Computed values

## α-cristobalite SiO$_{2}$ (101) with silanol number α$_{OH}$ = 4.9 nm⁻² (single silanols), surface O atom (bonded to Si, and to Hf of the adsorbate; 0.4 Å below the adsorbate-free surface's top heavy atom) beside the adsorbed product of the step Hf-O-H* + InMe3 → Hf-O-InMe2* + CH4 (earlier: HfCl4 binds at O-H and loses Cl as HCl, then H2O replaces the grafted group's Cl with OH, releasing HCl (three times)), at a coverage of 0.61/nm²
r2SCAN+rVV10 results
remark: the product may have lower forms
bond length O-Si: 1.61 Å
bond length O-Hf (to the adsorbate): 1.94 Å